First-principles data

HISS gives the Al3Cu4(11-20) surface [R3m, No. 160] (thickness t = 6.8 Å) a near-Fermi-level density of states (DOS, window half-width ≈ 0.2 eV) of 0.217 states/eV per atom. PBEsol gives the AlPd6Ba2Sb(11-20) surface [R-3m, No. 166] (thickness t = 6.8 Å) (remark: doubtful: the cells may differ in a second way, such as a distortion that only some of them made, so their differences needn't come from the stated change) a near-Fermi-level density of states (DOS, window half-width ≈ 0.2 eV) of 0.448 states/eV per atom. HSE06 predicts that the (100) surface of CoGe2 [C2/m] (3.6 Å film) (remark: doubtful) has a near-Fermi-level density of states (DOS, window half-width ≈ 0.2 eV) of 0.357 states/eV per atom. HSE06 predicts that the Sn2InPd2Au(11-20) surface [P-3m1, No. 164] (thickness t = 9.1 Å) has a near-Fermi-level density of states (DOS, window half-width ≈ 0.2 eV) of 0.357 states/eV per atom. PBEsol gives a (010) slab of CuHf2Ge (roughly 8 angstroms thick, using the ordered phase's crystallographic axes, outermost copper atoms replaced by gold) a near-Fermi-level density of states (DOS, window half-width ≈ 0.2 eV) of 0.781 states/eV per atom. HSE06 predicts that Zn5Ag2Rh [I4/mmm, No. 139] has a near-Fermi-level density of states (DOS, window half-width ≈ 0.2 eV) of 0.238 states/eV per atom. vdW-DF2 predicts that the IrLi2Si3(10-10) surface [P63/mmc, No. 194] (thickness t = 4.3 Å) (remark: doubtful) has a near-Fermi-level density of states (DOS, window half-width ≈ 0.2 eV) of 0.408 states/eV per atom. PBEsol predicts that FeF2 [C2/m, No. 12] (remark: not the ground state) has a near-Fermi-level density of states (DOS, window half-width ≈ 0.2 eV) of 0.516 states/eV per atom, a spin polarization around the Fermi energy of -100 % and a max. atomic spin moment ms of 3.530 μB. In the lab, FeF2 (P42/mnm) shows an ordered moment of 4 μB (for Fe, 23 K). PBEsol gives a (010) slab of Au4HfSc (~9 Å thick ({100} of the parent tetragonal lattice), outermost Au replaced by Hg) a near-Fermi-level density of states (DOS, window half-width ≈ 0.2 eV) of 0.544 states/eV per atom. r²SCAN gives the (11-20) surface of Hf4C2AsS [P-6m2] (6.7 Å film) a near-Fermi-level density of states (DOS, window half-width ≈ 0.2 eV) of 0.353 states/eV per atom. OFR2 gives PdIrSi2 [P21/m, No. 11] a near-Fermi-level density of states (DOS, window half-width ≈ 0.2 eV) of 0.232 states/eV per atom. LDA predicts that an isolated sheet of SnW2TaS8 [Cm, No. 8] (1 layer thick) has a near-Fermi-level density of states (DOS, window half-width ≈ 0.2 eV) of 0.378 states/eV per atom. HSE06 gives the CuRuNb(110) surface [I4mm, No. 107] (thickness t = 4.6 Å) a near-Fermi-level density of states (DOS, window half-width ≈ 0.2 eV) of 0.605 states/eV per atom. BLYP gives AlZn4Pt2Si [P-6m2, No. 187] a near-Fermi-level density of states (DOS, window half-width ≈ 0.2 eV) of 0.156 states/eV per atom. PBEsol gives the Co4YBaP4(101) surface [P4/mmm, No. 123] (thickness t = 14.1 Å) a near-Fermi-level density of states (DOS, window half-width ≈ 0.2 eV) of 0.623 states/eV per atom. LDA predicts that the (010) surface of NiCu2Sn4 [C2/m] (10.3 Å film) has a near-Fermi-level density of states (DOS, window half-width ≈ 0.2 eV) of 0.411 states/eV per atom. r²SCAN predicts that the (100) surface of Pt8Ni [I4/mmm] (12.3 Å film) has a near-Fermi-level density of states (DOS, window half-width ≈ 0.2 eV) of 1.324 states/eV per atom, a spin polarization around the Fermi energy of -21.41 % and a max. atomic spin moment ms of 1.188 μB. mBEEF gives CoZrHfAs [P21/m, No. 11] a near-Fermi-level density of states (DOS, window half-width ≈ 0.2 eV) of 0.689 states/eV per atom. PBEsol predicts that a (001) film of La8PdSn2 (about 13 Å thick (on the ordered crystal's own axes)) has a near-Fermi-level density of states (DOS, window half-width ≈ 0.2 eV) of 1.117 states/eV per atom. r²SCAN predicts that the (100) surface of YIr3 [C2/m] (8.6 Å film) has a near-Fermi-level density of states (DOS, window half-width ≈ 0.2 eV) of 0.891 states/eV per atom. MS-PBEl predicts that the TaTi8(110) surface [I4/mmm, No. 139] (thickness t = 12.2 Å) has a near-Fermi-level density of states (DOS, window half-width ≈ 0.2 eV) of 1.904 states/eV per atom. r²SCAN predicts that the Pd3Ca2(100) surface [P4/mbm, No. 127] (thickness t = 7.0 Å) has a near-Fermi-level density of states (DOS, window half-width ≈ 0.2 eV) of 0.355 states/eV per atom. optB88-vdW predicts that Ga2Pt2Ca [I4/mmm, No. 139] has a near-Fermi-level density of states (DOS, window half-width ≈ 0.2 eV) of 0.440 states/eV per atom. r²SCAN predicts that a (100) slab of Pt5Rh (about 10 Å thick, with nickel in place of the outermost platinum) has a near-Fermi-level density of states (DOS, window half-width ≈ 0.2 eV) of 1.028 states/eV per atom, a spin polarization around the Fermi energy of -36.90 % and a max. atomic spin moment ms of 1.221 μB.